Computed values

1. monoclinic Sn2SiS4 (#8), 119Sn Mössbauer effect: r2SCAN+rVV10 isomer shift against CaSnO3 or SnO2 (Sn) 3.68 mm/s, quadrupole splitting (Sn) -0.58 mm/s, field gradient Vzz (Sn) 6.44 ×10²¹ V/m², field gradient's asymmetry (Sn) 0.74
2. LaBiSnO6 (P-31c), 119Sn Mössbauer spectrum: r2SCAN isomer shift against CaSnO3 or SnO2 (Sn) 0.16 mm/s, quadrupole splitting (Sn) -0.30 mm/s, field gradient Vzz (Sn) 3.65 ×10²¹ V/m², field gradient's asymmetry (Sn) 0.00
3. orthorhombic Ca3MgSn (#63), 119Sn Mössbauer effect: r2SCAN isomer shift against CaSnO3 or SnO2 (Sn) 1.80 mm/s, quadrupole splitting (Sn) 0.68 mm/s, field gradient Vzz (Sn) -7.95 ×10²¹ V/m², field gradient's asymmetry (Sn) 0.43
4. monoclinic Tl2MgSn2S6 (#12), 119Sn Mössbauer effect: r2SCAN+rVV10 isomer shift against CaSnO3 or SnO2 (Sn) 1.09 mm/s, quadrupole splitting (Sn) -0.15 mm/s, field gradient Vzz (Sn) 1.79 ×10²¹ V/m², field gradient's asymmetry (Sn) 0.31
5. K2Ga2Sn (I4/mmm), 119Sn Mössbauer spectrum: r2SCAN isomer shift against CaSnO3 or SnO2 (Sn) 2.24 mm/s, quadrupole splitting (Sn) -0.19 mm/s, field gradient Vzz (Sn) 2.31 ×10²¹ V/m², field gradient's asymmetry (Sn) 0.00
6. MgSn2Se4 (C2/m), 119Sn Mössbauer spectrum: r2SCAN+rVV10 isomer shift against CaSnO3 or SnO2 (Sn) 3.28 mm/s, quadrupole splitting (Sn) 1.51 mm/s, field gradient Vzz (Sn) -18.2 ×10²¹ V/m², field gradient's asymmetry (Sn) 0.03
7. rhombohedral Bi6SnTe10 (#166), 119Sn Mössbauer effect: r2SCAN+rVV10 isomer shift against CaSnO3 or SnO2 (Sn) 3.52 mm/s, quadrupole splitting (Sn) -0.04 mm/s, field gradient Vzz (Sn) 0.52 ×10²¹ V/m², field gradient's asymmetry (Sn) 0.00
8. cubic KNaCaSn (#216), 119Sn Mössbauer effect: r2SCAN isomer shift against CaSnO3 or SnO2 (Sn) 1.76 mm/s, quadrupole splitting (Sn) 0.00 mm/s
9. tetragonal HfPt9Sn2 (#123), 119Sn Mössbauer effect: r2SCAN isomer shift against CaSnO3 or SnO2 (Sn) 1.43 mm/s, quadrupole splitting (Sn) -0.11 mm/s, field gradient Vzz (Sn) 1.32 ×10²¹ V/m², field gradient's asymmetry (Sn) 0.00
10. Cs4Sn2Te7 (C2/c), 119Sn Mössbauer spectrum: r2SCAN+rVV10 isomer shift against CaSnO3 or SnO2 (Sn) 1.81 mm/s, quadrupole splitting (Sn) 0.97 mm/s, field gradient Vzz (Sn) -10.3 ×10²¹ V/m², field gradient's asymmetry (Sn) 0.92
11. Li2SnN2 (P-3m1), 119Sn Mössbauer spectrum: r2SCAN isomer shift against CaSnO3 or SnO2 (Sn) 0.67 mm/s, quadrupole splitting (Sn) -0.11 mm/s, field gradient Vzz (Sn) 1.34 ×10²¹ V/m², field gradient's asymmetry (Sn) 0.00
12. rhombohedral potassium trichlorostannate (#161), 119Sn Mössbauer effect: r2SCAN+rVV10 isomer shift against CaSnO3 or SnO2 (Sn) 3.74 mm/s, quadrupole splitting (Sn) 1.06 mm/s, field gradient Vzz (Sn) -12.7 ×10²¹ V/m², field gradient's asymmetry (Sn) 0.00